DFT results

Within DFT-HSE06, YZrB4 (P6/mmm) is found to have an enthalpy of formation of -0.87 eV atom⁻¹. Ga4Cd (C2/m) was studied in PET-OMat-S (machine-learned potential) (remark: without LO-TO splitting), where its highest phonon wavenumber at q = 0 (without LO–TO splitting) equals 180 1/cm. RbYS2 (P-3m1) was studied in RS-DDH, where its computed direct gap Eg,dir equals 4.224 eV. Within DFT-PBEsol, Pd2AuSbSn (P3m1) is found to have a density of states within about 0.2 eV of the Fermi energy of 0.394 states/eV per atom, an elastic constant C11 of 156.3 GPa, an elastic constant C12 of 122.5 GPa, an elastic constant C13 of 96.48 GPa, an elastic constant C33 of 188.1 GPa and an elastic constant C44 of 2.60 GPa. Ag2HgGeS3Te (Cm) was studied in DFT-PBEsol, where its bulk modulus B equals 48 GPa. Be3SnS2Te2 (P3m1) (P = 6 GPa) was studied in vdW-DF3-opt2, where its computed Eg equals 0.00 eV. Within SG4, ordered CaMg0.5Cd0.5O2 (Cmmm) is found to have an isotropic aggregate VS of 4.059 km/s and a Debye temperature derived from elastic moduli of 578.9 K. Within DFT-PBEsol, La3AuZn2 (P4/mmm) is found to have a lowest zone-center optical phonon frequency (negative if imaginary) of 55.08 1/cm. Ga4AlAs3N2 (C2) was studied in DFT-HSE06, where its computed direct gap Eg,dir equals 1.425 eV. Within SCAN+rVV10, ordered Cd0.75Zn0.25Te (Pm) is found to have a computed Eg of 0.98 eV. In2AsAlSb4 (Pm) was studied in PET-MAD-S 1.6 (machine-learned potential) (remark: without LO-TO splitting), where its highest phonon wavenumber at q = 0 (without LO–TO splitting) equals 309 1/cm. Ga3BAs4 (R3m) was studied in DFT-PBEsol, where its V/N equals 20.3 Å3/atom. Within DFT-PBEsol, YScIn2N4 (P2/m) ((001) biaxial strain, ε = -1.2%) is found to have a computed direct gap Eg,dir of 2.120 eV. Within optB88-vdW, YNbN2 (R-3m) is found to have a V/N of 12.5 Å3/atom. Zr3Mg2 (R-3m) (lattice parameters set to Ti3Mg2 values) was studied in DFT-PBEsol, where its computed Eg equals 0.00 eV. MgCd3Zn3Se7 (R3m) was studied in r²SCAN+D4, where its V/N equals 25.5 Å3/atom.